DFT results

Task: estimate the HSE06 result for an added Sn atom (bonded to 6 O at 2.03 to 2.12 Å; 6.6 Å into the amorphous In3GaZn2O8 from the interface) at Sn on In's site with added H (charge +2; 7.1 Å into the amorphous In3GaZn2O8 from the interface) in a stack of amorphous In₃GaZn₂O₈ with an amorphous Al₂O₃ overlayer (remark: one small model of the interface).
Answer: intrinsic-atomic-orbital (IAO) charge of Sn (ground state) 1.71 e